Se4TeZr (space group C2/m, monoclinic), ε_biax = +3% in the (100) plane, all other strains zero; v2-sregTM; computed bandgap: 0.7 eV